Calculated properties

Q: What does PBEsol on HSE06 geometries give for Mo on Ti's site in rutile TiO2 [P42/mnm] (charge -1, spin 3/2, about D2h symmetry, nucleus: Mo with 6 O at 2.05 to 2.06 Å, part of the defect and with the most spin) (remark: not checked against measurements)?
A: The ⁹⁵Mo nuclear quadrupole coupling constant is -1.70 MHz.